Ba2H3Br in P-3m1, S substituting for Br, 1 in 9 / r2SCAN (remark: doubtful: the k-mesh, or the interpolation on it, may be too coarse) / total spin magnetic moment of the cell 0.500 μ_B / maximum local spin moment 0.057 μ_B